First-principles data

silver in Fm-3m, helium interstitial at an intrinsic-type stacking fault with (111) fault plane, relative to its lowest site in the bulk by PBEsol on rescaled r2SCAN geometries (VASP) (remark: not checked against measurements) => E$_{site}$ at d = 0.0 Å from the fault center (next to 6 Ag) -0.052 eV